Computed values

B2 silver(I) chloride / r2SCAN+rVV10, without spin-orbit coupling, over all directions / CBM effective mass 0.23 m₀ [measured: AgCl (Fm-3m): electron mass 0.43 m_e (polaron mass, cyclotron resonance)]
hexagonal indium zinc sulfide in P-3m1 / HSE06 with spin-orbit coupling where it matters / CBM effective mass 0.30 m₀
GaAlSi2As2 in P3m1 / HSE06 with spin-orbit coupling where it matters, over all directions / CBM effective mass 0.37 m₀
galena (lead sulphide) in Fm-3m, carriers: both / HSE06 with spin-orbit coupling where it matters / CBM effective mass 0.11 m₀ [measured: electron mass 0.1 m_e]
MgZn3Se4 in I-42m / r2SCAN, without spin-orbit coupling, over all directions / CBM effective mass 0.16 m₀
Cu2ZnGaSi2P3S3 in P2 / HSE06 with spin-orbit coupling where it matters, over all directions / CBM effective mass 0.39 m₀
As2Se3 (arsenic(III) selenide) in Pnma, carriers: electrons / HSE06 with spin-orbit coupling where it matters, over all directions / CBM effective mass 0.30 m₀ [measured: As2Se3 (phase not stated): electron mass 0.36 m_e]
SiTeSe in P2_1/c, carriers: electrons / HSE06 with spin-orbit coupling where it matters, over all directions / CBM effective mass 0.90 m₀
WMo2O6 in P-31m, carriers: both / HSE06 with spin-orbit coupling where it matters, over all directions (remark: without spin-orbit coupling) / CBM effective mass 1.55 m₀
Tl2CaS2 in R-3m / HSE06 with spin-orbit coupling where it matters, over all directions / CBM effective mass 1.00 m₀
LiSb3O8 in P2_1/c / r2SCAN, without spin-orbit coupling, over all directions / CBM effective mass 0.33 m₀
Ca2Mg6SnP6 in R-3 / r2SCAN, without spin-orbit coupling, over all directions / CBM effective mass 0.44 m₀
ScIn5Se3S6 in P6_3cm / r2SCAN+rVV10, without spin-orbit coupling, over all directions / CBM effective mass 0.49 m₀
GeSiAs2 in Pm, carriers: electrons / HSE06 with spin-orbit coupling where it matters, over all directions / CBM effective mass 0.34 m₀
Ba2SiP4 in I-42d / HSE06 with spin-orbit coupling where it matters, over all directions / CBM effective mass 0.78 m₀
rutile germanium oxide / r2SCAN, without spin-orbit coupling, over all directions / CBM effective mass 0.28 m₀
La2CoMnO6 (lanthanum cobalt manganese oxide) in P2_1/c / r2SCAN+U, without spin-orbit coupling, over all directions / CBM effective mass 1.39 m₀
Sr6HoSc(BO3)6 in R-3 / HSE06 with spin-orbit coupling where it matters (remark: without spin-orbit coupling) / CBM effective mass 1.02 m₀
Hf3As2Se9 in P31m, carriers: electrons / HSE06 with spin-orbit coupling where it matters, over all directions / CBM effective mass 0.51 m₀
LiGaO2 (lithium gallium oxide) in I-42d / DFT-r2SCAN / CBM effective mass 0.42 m₀
Ge2SeS in P2_1/m / r2SCAN+D4, without spin-orbit coupling, over all directions / CBM effective mass 0.44 m₀
CsAgTe in P63/mmc, carriers: both / HSE06 with spin-orbit coupling where it matters / CBM effective mass 0.14 m₀
ZnSi2As2 in I4_1/amd / HSE06 with spin-orbit coupling where it matters, over all directions / CBM effective mass 0.14 m₀
Zr2OS3 in P2_1/m / HSE06 with spin-orbit coupling where it matters, over all directions / CBM effective mass 0.92 m₀
ScAsSe2S in P6_3/m / r2SCAN+rVV10, without spin-orbit coupling, over all directions / CBM effective mass 0.58 m₀
Li4YMgP3 in R3m / HSE06 with spin-orbit coupling where it matters, over all directions / CBM effective mass 0.46 m₀
Sr3Pd2O5 in Immm / HSE06 with spin-orbit coupling where it matters, over all directions / CBM effective mass 0.49 m₀
ZnGaAsS in R3m / HSE06 with spin-orbit coupling where it matters, over all directions / CBM effective mass 0.15 m₀
SiTeS in P2_1/c / HSE06 with spin-orbit coupling where it matters, over all directions / CBM effective mass 0.71 m₀
PbICl (lead chloroiodide) in Pnma, carriers: electrons / HSE06 with spin-orbit coupling where it matters, over all directions / CBM effective mass 1.11 m₀
YInS2 in R-3m / HSE06 with spin-orbit coupling where it matters, over all directions / CBM effective mass 0.88 m₀
TiS3 (titanium trisulphide) in P2_1/m / HSE06 with spin-orbit coupling where it matters, over all directions / CBM effective mass 0.80 m₀